r2SCAN+rVV10 gives the reaction SiH3Cl(g) → SiH3* + Cl* (dissociative adsorption) at two bonded surface atoms (bare Si and bare Si) on H-covered Si(110) surface, apart from the reacting sites (1.25 nm² surface cell) (remark: not checked against measurements) an adsorption energy before reaction (negative if bound) of -0.40 eV and an energy of reaction, from isolated reactants to product of -2.41 eV.